compound; case; theory; shortest Sn-Sn distance within the cluster [Å]; shortest distance to a surface N atom [Å]; net Bader charge on the cluster [e]; net Hirshfeld spin moment on the cluster [μB]; adhesion energy against the free cluster frozen in this shape (positive if bound) [eV]
ZrN(100)-supported Sn_4 cluster (bare support); most favorable stacked or standing-up configuration; r2SCAN+rVV10; 2.81; 2.33; -1.00; 0.0; 7.31